Computed values

[LAK ΔSCF on r2SCAN geometries] low-density amorphous InGaZnO4 (5.24 g/cm³), Ga atom (neighbours O at 1.80, 1.86 and 1.88 Å; H at 1.64 Å; nearest metal Zn at 2.98 Å; 1.64 Å from the defect) at an O vacancy holding two H (charge 0; as two H on metals; the missing O was bonded to 2 Ga and 1 Zn; nearest metals Ga at 1.7 Å, Ga at 1.9 Å, Zn at 3.4 Å, In at 3.9 Å and Ga at 4.1 Å) (remark: not checked against measurements; a learned potential made the glass): ΔBE(Ga 2p) relative to the Ga mean in the defect-free film = 0.16 eV